Computed values

crystal, space group, expt., method, remark, heat of formation [eV per atom]
antifluorite Rh2P, -, -, SevenNet-0 (machine-learned potential), -, -0.72
LiTlGe, #216, -, SCAN, -, -0.16
B2NP, #115, -, DFT-PBE, doubtful: it includes the strain energy of another functional's geometry, -0.29
NbVC2, P-6m2, -, PET-OMat-S (machine-learned potential), -, -0.32
ordered Ga0.5Al0.5Sb, #21, -, DFT-PBEsol, -, 0.03
TiW2, I4/mmm, -, DFT-PBE, -, -0.05
Cd2ZnSeTe2, #119, -, DFT-r2SCAN, -, -0.61
InGaBP3, #44, -, DFT (LDA), -, -0.09
TiTaMoAl, #99, -, DFT-PBEsol, -, -0.28
tiemannite (HgSe), -, formation enthalpy = -58.6 kJ/mol (sphalerite), PBE+D4, -, -0.16
Zr2As2S, #164, -, DFT-PBE, -, -0.86
NiRuCu2, I4/mmm, -, DFT-PBEsol, -, 0.29
HfZr3N4, Pm-3m, -, PET-OMAD-S (machine-learned potential), -, -1.97
ordered AlP0.75As0.25, #160, -, PET-OMAD-S (machine-learned potential), -, -0.53
IrAg, P-6m2, -, DFT-PBEsol, -, 0.39
ordered Sc0.25In0.75N, #156, -, PET-OMAD-S (machine-learned potential), -, -0.45
Ti3Ta3Al2, R32, -, PET-OMat-S (machine-learned potential), -, -0.18
ordered Na0.5Li2.5Sb, #156, -, PET-OMAD-S (machine-learned potential), -, -0.60
NbTa2CN2, #187, -, PET-OMat-S (machine-learned potential), -, -0.92
TiAl3-type InPd3, #139, -, DFT-r2SCAN, -, -0.50
B2 CoAl, #221, formation enthalpy = -26.4 kcal/mol (CsCl type), optB88-vdW, -, -0.61
MoTiGe2Si2, #22, -, DFT-PBE, -, -0.35
HfVWC2, R3m, -, DFT-PBEsol, -, -0.48
NaTlSe2, #166, -, DFT-r2SCAN, -, -0.66